Crystal	Case	Method	Ge-O Wiberg bond order (bond to the leaving group)	Intrinsic atomic orbital charge on the central Ge [e]	Intrinsic atomic orbital charge on the leaving O [e]
TS2 of Ge-O bond cleavage in the GeO₂ model cluster Ge(OH)₃-OGe(OH)₃ under aqueous acid hydrolysis with H₃O⁺	4 further explicit waters, etchant at 1 mol/L, associative path; at this point: H transfer	ωB97M-V/SMD//B3LYP-D4	0.49	1.74	-0.85
fifth transition state in the aqueous cleavage of the Ge-O bond of GeF3-OSi(OH)3 (a cluster model of a silicate of Ge) by OH⁻	3 further explicit waters, etchant at 1 mol/L, associative path; at this point: H transfer	ωB97M-V/SMD//B3LYP-D4	0.43	1.78	-0.93